Simulation summary

- TaSi₂ (tantalum disilicide) (space group P6₂22, No. 180), B replacing Si (B_Si): RPBE (remark: not checked against measurements) formation energy relative to that of B's most stable site (extreme Si-rich limit, where a native defect costs no energy) 1.16 eV